Computed values

Task: estimate the GLLB-SC result for delafossite copper(I) gallium oxide (+1.5% uniaxial strain along [11-20]) (remark: doubtful).
Answer: directional harmonic mean hole mass ⟨1/m<sub>h</sub>*⟩⁻¹ 2.303 m_e

Q: What does SevenNet-l3i5 (machine-learned potential) give for Y<sub>6</sub>AsS<sub>4</sub> [Cmcm]?
A: The ΔE<sub>f</sub> is -1.74 eV atom⁻¹.